Simulation summary

Compound  Symmetry  System  Functional  Remark  NQCC of ¹¹⁵In [MHz]  Voronoi spin population of the atom [electrons]
bixbyite In2O3  Ia-3  Mg on In's site next to Si on In's site, charge +1, spin 1/2, on the In site with 6 O at a mean 2.18 Å and the In site with 6 O at a mean 2.19 Å, about C1 symmetry, nucleus: In with 6 O at 2.13 to 2.23 Å, 4.76 Å from the atom with the most spin  r2SCAN on HSE06 geometries  a lower, rearranged state exists  108  0.001